Computed values

ωB97X-D3(BJ) predicts that the reactant complex of the gas-phase ligand exchange Zr(N(CH3)2)4 + Zn(C2H5)2 → Zr(N(CH3)2)3(C2H5) + Zn(N(CH3)2)(C2H5) (2S+1 = 1) has a Zn–N distance (bond formed in the reaction) of 2.31 Å and a Mayer bond order for the zinc–nitrogen bond established in the course of the reaction of 0.20.